PBEsol gives the (100) surface plane of ordered Cs₀.₆Rb₀.₄I (space group C2/m) (slab thickness = 22.9 Å) a theoretical band gap of 2.99 eV.
r2SCAN gives C₆Hf₂MoTa₅ (space group P1) a cell length a of 3.152 angstrom, a b of 5.413 angstrom and a c of 10.52 angstrom.
r2SCAN predicts that the point defect Sb_{Se} in Ba₂S₃SeTi (space group Immm) (sublattice concentration 1/5) has a theoretical widest band gap in the vicinity of the Fermi level of 0.262 eV and a theoretical HOMO-LUMO gap of 0.000 eV.
OFR2 predicts that a neutral Ir vacancy (12-fold site) in Y2HfIr3 (space group P4/mmm) (24-atom cell) has a DOS within ~0.4 eV of E_F of 0.565 states/eV per atom.
HSE06 gives the (100) surface plane of Cs₂I₄Mg (space group I4/mmm) (slab thickness = 11.6 Å) an ionisation energy of 5.75 eV.
Stillinger-Weber (force field) gives ordered Cd₀.₄Zn₀.₆S₀.₂Te₀.₈ (space group R3m) a lowest zone-center optical phonon frequency (negative if imaginary) of 32.80 cm⁻¹.
LDA predicts that As substituting for S (site 6 of 6) in TaSn4S6Se4 (space group P3m1) (1 in 18) has a DOS within ~0.4 eV of E_F of 0.327 states/eV per atom.
vdW-DF3-opt2 gives the (110) surface plane of Au₃CuIn (space group P2₁/c) (slab thickness = 8.7 Å) a work function of 4.93 eV.
r2SCAN gives Sc₂SiZn₃ (space group Fmmm) a cell length a of 6.517 angstrom, a b of 8.446 angstrom and a c of 14.61 angstrom.
BLYP predicts that ordered Mn₂Ga₀.₅Al₂.₅ (space group C2/m) has a theoretical band gap of 0.00 eV.
r2SCAN predicts that the point defect Mn_{Mg} in AgCa₃Mg₂ (space group P4/mmm) (sublattice concentration 1/8) has a substitution energy E_sub of 0.74 eV.
LDA gives I₆InRbTlY (space group R3) a reciprocal of the direction-averaged inverse hole effective mass of 0.741 m_e.